First-principles data

- trigonal Na2GeTeO6 (P-31c, #163): hybrid DFT (HSE06) theoretical band gap 5.02 eV
- cubic Bi12GeO20 (I23, #197): hybrid DFT (HSE06) theoretical band gap 3.71 eV; vs observed: band gap 3.25 eV (photoconductivity)
- cubic Tl6PbI8 (Fm-3m, #225): r²SCANh theoretical band gap 3.02 eV
- rhombohedral Nd3HoZr4O14 (R-3m, #166): hybrid DFT (HSE06) (remark: 4f levels left out) theoretical band gap 4.88 eV
- Sr2CuO2Cl (R-3m): hybrid DFT (HSE06) theoretical band gap 4.19 eV
- tetragonal BaSrZr2O6 (P4/mmm, #123): hybrid DFT (HSE06) theoretical band gap 4.79 eV
- orthorhombic RbLa2CuSe4 (Cmcm, #63): hybrid DFT (HSE06) theoretical band gap 1.92 eV
- Co4Ir5 (Immm): DFT (r2SCAN) theoretical band gap 0.00 eV
- cubic Gd2Mn2O7 (Fd-3m, #227): hybrid DFT (HSE06) theoretical band gap 2.48 eV
- orthorhombic Cu16Mo7O32Te (I222, #23): r²SCANh theoretical band gap 1.45 eV
- PdIn7As8S32 (C2): hybrid DFT (HSE06) theoretical band gap 1.30 eV
- In2BiTe (P-3m1): DFT (r2SCAN) theoretical band gap 0.00 eV
- rhombohedral GeAsTe3 (R-3, #148): hybrid DFT (HSE06) theoretical band gap 0.67 eV
- Mg16CdAl12 (I-43m): DFT (r2SCAN) theoretical band gap 0.00 eV
- rhombohedral Mg8Hg24Te32Br (R3m, #160), spin-restricted: r²SCAN+rVV10 theoretical band gap 0.00 eV
- tetragonal Sn2GeSi (I-42d, #122): r²SCAN+rVV10 theoretical band gap 0.39 eV